DFT results

| Crystal | Symmetry | System | Method | Remark | Result |
|---|---|---|---|---|---|
| monoclinic HfO2 | P21/c | interstitial H next to interstitial O, charge 0, spin 1/2, about C1 symmetry | PBEsol on HSE06 geometries | this charge is never the stable one | total hydrogen spin population 0.01 electrons; total hafnium spin population -0.01 electrons; total oxygen spin population 1.00 electrons |
| AlCl adsorbed on α-cristobalite SiO2(101) with 4.9 single silanols per nm² | - | coverage 0.61 per nm², intact | r2SCAN+rVV10 | at best metastable, as a reacted form is lower in r2SCAN+rVV10 | shortest Al_ads–O_surf bond distance 2.09 Å; closest H···Cl hydrogen-bonding contact, surface O-H as donor 2.37 Å; maximum adsorption-induced Al–Cl bond length change 0.084 Å |
| C2H6 adsorbed on Co/Si-terminated CoSi2(110) | - | - | r2SCAN+rVV10//rev-vdW-DF2 | the same calculation in rev-vdW-DF2 missed its lab check | adsorption energy ΔE_ads (exothermic negative) -0.31 eV; formation energy ΔE_f with respect to gaseous CH4 and H2 0.50 eV |
| H_i defect in amorphous In-Ga-Zn oxide, cation ratio In:Ga:Zn = 4:2:3 | - | 168-atom sample no. 4 | DD-PBE0 + transition-state theory with r2SCAN prefactors | a learned potential made the glass; the activation energy is too high, to judge by measurements | log10 diffusion coefficient (cm²/s) of the defect with charge +1 at T = 100 °C -22.8; log10 diffusion coefficient (cm²/s) of the defect with charge +1 at T = 200 °C -18.0; log10 diffusion coefficient (cm²/s) of the defect with charge +1 at T = 300 °C -15.0; log10 diffusion coefficient (cm²/s) of the defect with charge +1 at T = 400 °C -12.8 |